{"formula": "bare C54 TiSi2(001) surface", "case": "reaction Hf(NMe2)4 → Hf(NMe2)3* + NMe2* (Hf(NMe2)4 = tetrakis(dimethylamido)hafnium) at a full inhibitor layer of (dimethylamino)trimethylsilane (bound by SiMe3(NMe2) → SiC3H9* + C2H6N*; 1.3 per nm²), less one molecule per cell,, at a gas pressure of 10 Pa, in a 1.57 nm² simulation cell", "xc": "transition-state theory on rev-vdW-DF2//r2SCAN+rVV10", "remark": "not checked against measurements; the product can fall back, so it assumes a further step that takes 1 s; the slab has a lower form; with estimated vibrations", "log10 of the net turnover frequency in s⁻¹ at 150 °C, neglecting competing reactions": 2.9, "log10 of the net turnover frequency in s⁻¹ at 250 °C, neglecting competing reactions": 2.6, "log10 of the net turnover frequency in s⁻¹ at 350 °C, neglecting competing reactions": 2.4}
{"formula": "amorphous SiO2 with 4.1×10¹⁴ OH/cm²", "case": "reaction MeSH → SMe* + H* (by S-H scission, opening one of the surface's Si-O bonds; MeSH = methanethiol), at a gas pressure of 10 Pa, in a 1.45 nm² simulation cell", "xc": "transition-state theory on rev-vdW-DF2//r2SCAN+rVV10", "remark": "this method missed its lab check on sticking probabilities; a lower path may exist; one patch of a glass that a learned potential made; the product can fall back, so it assumes a further step that takes 1 s; the slab has a lower form; with estimated vibrations", "log10 of the net turnover frequency in s⁻¹ at 150 °C, neglecting competing reactions": -15.1, "log10 of the net turnover frequency in s⁻¹ at 250 °C, neglecting competing reactions": -14.7, "log10 of the net turnover frequency in s⁻¹ at 350 °C, neglecting competing reactions": -14.4, "log10 of the net turnover frequency in s⁻¹ at 450 °C, neglecting competing reactions": -14.2}
{"formula": "amorphous HfO2 with 6.7×10¹⁴ OH/cm²", "case": "reaction O-H* + HfCl4 → O-HfCl3* + HCl at a full inhibitor layer of pyrrole (bound by pyrrole + OH* → C4H4N* + H2O; 3.3 per nm²), at a gas pressure of 10 Pa, in a 1.19 nm² simulation cell", "xc": "transition-state theory on ωB97M-V//r2SCAN+rVV10", "remark": "not checked against measurements; from a constrained structure, not a true saddle; one patch of a glass that a learned potential made; the true top may be higher; with estimated vibrations", "log10 of the net turnover frequency in s⁻¹ at 150 °C, neglecting competing reactions": -0.9, "log10 of the net turnover frequency in s⁻¹ at 250 °C, neglecting competing reactions": -0.9, "log10 of the net turnover frequency in s⁻¹ at 350 °C, neglecting competing reactions": -1.0}
{"formula": "bare Pt(111)", "case": "reaction Ru(chd)(CO)3 → C9H7O3Ru* + H* (by C-H scission; Ru(chd)(CO)3 = tricarbonyl(1,3-cyclohexadiene)ruthenium), 1.07 nm² cell, gas at 10 Pa", "xc": "transition-state theory on r2SCAN+rVV10", "remark": "this method missed its lab check on sticking probabilities; assumes that the H is carried off; its electronic state is in doubt; other bonds change too; the adsorbed molecule has a nearly broken bond; with estimated vibrations", "log10 of the net turnover frequency in s⁻¹ at 150 °C, neglecting competing reactions": 4.2, "log10 of the net turnover frequency in s⁻¹ at 250 °C, neglecting competing reactions": 4.2, "log10 of the net turnover frequency in s⁻¹ at 350 °C, neglecting competing reactions": 4.1, "log10 of the net turnover frequency in s⁻¹ at 450 °C, neglecting competing reactions": 4.1}
{"formula": "Cu2O(100) with 5.6 bridging OH per nm² (a model of copper's native oxide)", "case": "reaction Ru(acac)2(CO)2 → Ru(acac)2(CO)* + CO (Ru(acac)2(CO)2 = bis(acetylacetonato)dicarbonylruthenium), 1.43 nm² cell, gas at 10 Pa", "xc": "transition-state theory on HSE06-D3(BJ)//r2SCAN+rVV10", "remark": "r2SCAN+rVV10 missed its lab check on sticking probabilities; with estimated vibrations", "log10 of the net turnover frequency in s⁻¹ at 150 °C, neglecting competing reactions": -10.4, "log10 of the net turnover frequency in s⁻¹ at 250 °C, neglecting competing reactions": -9.1, "log10 of the net turnover frequency in s⁻¹ at 350 °C, neglecting competing reactions": -8.3, "log10 of the net turnover frequency in s⁻¹ at 450 °C, neglecting competing reactions": -7.6}
{"formula": "pristine TiN(100)", "case": "reaction [C2H3O2]* + Ru(dmbd)(CO)3 → [C2H3O2]Ru(dmbd)(CO)2* + CO (Ru(dmbd)(CO)3 = tricarbonyl(2,3-dimethylbutadiene)ruthenium) at a full inhibitor layer of acetic acid (bound by AcOH → C2H3O2* + ½ H2; 5.6 per nm²), less one molecule per cell,, at a gas pressure of 10 Pa, in a 1.78 nm² simulation cell", "xc": "transition-state theory on optB88-vdW//r2SCAN+rVV10", "remark": "not checked against measurements; a spectator ligand has slipped on or left its metal; an upper limit; assumes that the by-product leaves freely; its electronic state is in doubt; no saddle was found; the final products' energy is unknown; the products lie above the transition state; with estimated vibrations", "log10 of the net turnover frequency in s⁻¹ at 150 °C, neglecting competing reactions": -20.9, "log10 of the net turnover frequency in s⁻¹ at 250 °C, neglecting competing reactions": -17.3, "log10 of the net turnover frequency in s⁻¹ at 350 °C, neglecting competing reactions": -15.0}
{"formula": "amorphous Si3N4 with 4.3 NH2 and 4.3 NH per 100 Å² of surface", "case": "reaction [C6H4N3]* + Hf(NMe2)4 → NMe2* + [C6H4N3]Hf(NMe2)3 (Hf(NMe2)4 = tetrakis(dimethylamido)hafnium) at a full inhibitor layer of benzotriazole (bound by benzotriazole + NH2* → C6H4N3* + NH3; 3.4 per nm²), less one molecule per cell,, at a gas pressure of 10 Pa, in a 1.16 nm² simulation cell", "xc": "transition-state theory on optB88-vdW//r2SCAN+rVV10", "remark": "not checked against measurements; from a constrained structure, not a true saddle; its edge-sharing tetrahedra may be unusually reactive; one patch of a glass that a learned potential made; the slab has a lower form; the top may be a constrained point on the way into the layer; with estimated vibrations", "log10 of the net turnover frequency in s⁻¹ at 150 °C, neglecting competing reactions": -13.9, "log10 of the net turnover frequency in s⁻¹ at 250 °C, neglecting competing reactions": -12.3, "log10 of the net turnover frequency in s⁻¹ at 350 °C, neglecting competing reactions": -11.4}
{"formula": "bare Mo(110)", "case": "reaction MoO2(acac)2 → C10H13MoO6* + H* (by C-H scission; MoO2(acac)2 = bis(acetylacetonato)dioxomolybdenum) at a full inhibitor layer of acetic acid (bound by AcOH → C2H3O* + O* + ½ H2; 3.9 per nm²), 1.54 nm² cell, gas at 10 Pa", "xc": "transition-state theory on rev-vdW-DF2//r2SCAN+rVV10", "remark": "not checked against measurements; assumes that the H is carried off; with estimated vibrations", "log10 of the net turnover frequency in s⁻¹ at 150 °C, neglecting competing reactions": -24.5, "log10 of the net turnover frequency in s⁻¹ at 250 °C, neglecting competing reactions": -17.3, "log10 of the net turnover frequency in s⁻¹ at 350 °C, neglecting competing reactions": -12.4}